First-principles data

Compound  Case  Functional  Remark  Result
HfSiO₄ in the amorphous state  reaction Si-O + H2 → Si-H + H-O of one molecule with one Si-O bond, at one 1.59 Å bond between the attacked Si (bonded to 4 O) and the leaving O (bonded to 1 Si and 1 Hf, bond angle 103°), selected for its low transition state  PBE0-D3(BJ) on r2SCAN+rVV10 geometries  a learned potential made the glass  theoretical electronic gap of the cell at k = 0 before the gas molecule enters 6.71 eV; theoretical E_g (supercell, Γ, pre-reaction complex) 6.71 eV
amorphous In-Zn oxide (In:Zn = 1:3)  O atom (bonded to 4 Zn; 3.24 Å from the defect) at an O vacancy holding one H (charge +1; as H on metal; the missing O was bonded to 2 In and 1 Zn; nearest metals Zn at 1.8 Å, In at 2.1 Å, Zn at 2.7 Å, In at 2.7 Å and Zn at 2.9 Å)  r2SCAN  not checked against measurements; a learned potential made the glass; includes a lasting rearrangement of the glass; without the cell's charged background, about 0.2 eV higher per unit of positive charge; with the core hole its sign may differ  initial-state contribution to the O 1s binding energy shift from the average over O atoms in the defect-free film 0.58 eV; O 1s binding energy shift in the initial-state approximation, relative to the same atom without the defect 0.16 eV
bare TiN(100) surface  N atom (bonded to 2 C, and to Ti of the surface) of intact adsorbed imidazole, θ = 0.86 nm⁻²  RPBE ΔSCF on r2SCAN+rVV10 geometries  its lab check passed, but had no case like this; the hole is probably overscreened in this small cell  N 1s binding energy (referenced to the Fermi level, calibrated to one measured line) 399.83 eV; E_B(N 1s) − E_B(substrate N 1s) 2.61 eV
scission of CH₃CH₂NHCH₃* into CH₃CHNHCH₃* and H* on the (100) face of the δ phase of Ni₂Si terminated by Ni (axes b < a < c)  -  harmonic transition-state theory on rev-vdW-DF2  this method missed its lab check on barriers  log10 of the forward rate constant in s⁻¹ at 200 °C 2.8; log10 of the forward rate constant in s⁻¹ at 300 °C 4.6; log10 of the forward rate constant in s⁻¹ at 400 °C 5.8; log10 of the reverse rate constant in s⁻¹ at 300 °C, per site at unit coverages 8.0; reactive sticking coefficient at 300 °C (log10) -0.1